Simulation summary

Within DD-PBE0 on HSE06 geometries, K at the Ga position in gallium nitride (charge 0, spin 1, about Cs symmetry, nucleus: N with 3 Ga at 1.94 to 1.96 Å and 1 K at 2.35 Å, with the most spin, mean of 2 alike) is found to have an isotropic part of the nitrogen-14 hyperfine tensor of 14.1 MHz, a ¹⁴N dipolar HFCC A_dip (A∥ = A_iso + 2A_dip) of 19.2 MHz, a quadrupolar coupling constant CQ for nitrogen-14 of 3.83 MHz and a net spin within the atom's Voronoi cell of 0.805 electrons.
antipolar orthorhombic (Pbca) ZrO2 with Ca on 6.25% of the cation sites and compensating vacancies on 3.12% of the O sites (clamped to the polar phase's (001) plane at 0% biaxial strain, in its own lowest orientation, one quasi-random Zr30Ca2O62 cell) was studied in DFT-PBEsol (remark: not checked against measurements; the polar phase is strongly distorted), where its ΔE relative to the polar Pca2_1 film equals -4.6 meV per formula unit.
Within ωB97X-D3(BJ), the gas-phase abstraction Ru(CH3)Cp(CO)2 + NH2 → Ru(CH2)Cp(CO)2 + NH3 is found to have a molar reaction entropy ΔrS at T = 298 K and p = 1 bar of 13.9 J/(mol K) and a zero-point vibrational energy contribution to the heat of reaction of 2.5 kJ/mol.
A free-standing 0.22 nm thick (110) film of Ru2Al3 (I4/mmm) (conduction along [1-10] at 300 K, thickness of 1 atomic plane) was studied in RPBE on rescaled r²SCAN geometries (remark: not checked against measurements), where its width-normalized ballistic conductance equals 3.90 G₀/nm, its ballistic conductance per unit area equals 1.37 ×10¹⁵ S/m², its ratio of ballistic conductance per cross-sectional area to that of the bulk equals 2.74, its σ/σ_bulk in the constant relaxation time approximation with τ = τ_bulk equals 3.28 and its fraction of the ballistic conductance carried by the more conductive spin channel equals 50 %.
the gas-phase dissociative ionization e⁻ + Pt(NH2)(acac) → Pt(acac)⁺ + NH2 + 2 e⁻ (acac: acetylacetonato) was studied in B2GP-PLYP-D3(BJ)//ωB97X-D3(BJ) (remark: not checked against measurements), where its thermochemical threshold at 0 K equals 10.66 eV.
Within r²SCAN+rVV10//rev-vdW-DF2, the bond-breaking step HCOOH* → COOH* + hydrogen adatom on molybdenum (110) with a preadsorbed CO density of 7.1 nm⁻² (slab area 1.12 × 10⁻¹⁴ cm² per cell) (remark: the same calculation in rev-vdW-DF2 missed its lab check on clean surfaces' barriers; the barrier may be too high, as the path starts above the reactants' lowest state; any barrier to entering the layer is left out) is found to have an Ea,app (from the gas-phase reactant) of -1.16 eV.
Migration of the Zn interstitial in Ti2AlN (P6_3/mmc) was studied in RPBE on r²SCAN geometries (remark: not checked against measurements), where its in-plane migration barrier, (001) plane equals 0.30 eV, its upper bound on the 3D migration barrier equals 6.35 eV and its formation energy of the highest transition state for Zn migration, referenced to bulk Zn equals 1.99 eV.
The reaction Ga (second layer) + Si (top layer) → Ga (top layer) + Si (second layer) (direct exchange between the top two layers; the two bonded atoms swap places directly, with no adatom or vacancy to help) on clean Si(001)-2×1, strained by −3.0% in its plane (2.22 nm² cell) was studied in HSE06-D3(BJ)//r²SCAN+rVV10 (remark: not checked against measurements; its electronic state is in doubt; the reference surface relaxed to a lower form), where its Ea equals 1.03 eV.
Within r²SCAN+rVV10, defective BaZrO3 in the perovskite structure with 1 O vacancy and 2 Zr-site Ga per 8 f.u. (lowest-energy ordering among those sampled, stress-free cell, SG Amm2) (remark: not checked against measurements; its symmetry isn't settled) is found to have a maximum oxygen offset with respect to its site in the ideal structure of 0.13 angstrom.
the transition state of the gas-phase protolysis MoCp2Cl2 + HI → MoCpCl2I + CpH (singlet path, step 1 of 2) was studied in ωB97X-D3(BJ), where its imaginary frequency magnitude equals 204 cm⁻¹, its d(Mo–H) of the additional bond between the reactants equals 1.99 angstrom, its Mayer bond index of the additional Mo–H bond joining the two reactants equals 0.26 and its q_Hirshfeld (first reactant fragment) equals 0.48 e.
Cl trapped at a vacancy of N in niobium nitride (P-6m2) (Cl adjacent to 6 Nb and 8 N) was studied in DFT-r2SCAN (remark: not checked against measurements; the small cell strains the interstitial, raising its energy), where its ZPE-uncorrected E_bind(Cl_i–vacancy) with attraction taken as positive equals 8.29 eV and its ZPE-corrected binding energy of interstitial chlorine to the vacancy (positive for attraction) equals 8.29 eV.
Within DFT-HSE06, chlorine interstitial near the heterointerface of an amorphous Al2O3 film on amorphous InGaZnO4 (in a-InGaZnO4, 0.9 Å from interface 1, bonded to 1 Ga + 1 Zn for q = +1 and 1 Ga + 1 Zn for q = -1) (remark: one site in one model; includes a wider rearrangement of the stack; involves a charge at which the stack's own anions bond to each other; the defect moves or rebonds away from this site; not converged with the cell's size; this method missed its lab check; includes rebonding) is found to have a mass-weighted atomic displacement on charge capture or emission, ΔQ (+1/-1) of 22.2 amu^½ Å.